First-principles data

Formula	Symmetry	Functional	Remark	Result
tetragonal bismuth scandate	I4/mcm	HSE	-	theoretical E_g^dir 2.217 eV
ScSbSeTe2	R3m	rev-vdW-DF2	-	average volume per atom 28.7 Å³/atom
RuNiGe2	Pmc21	GGA-PBE	doubtful: it includes the strain energy of another functional's geometry	enthalpy of formation -0.25 eV atom⁻¹
trigonal HfWCN	P3m1	DFT-LDA	-	density of states within about 0.2 eV of the Fermi energy 0.340 states/eV per atom; average Fermi velocity 3.796 10⁵ m/s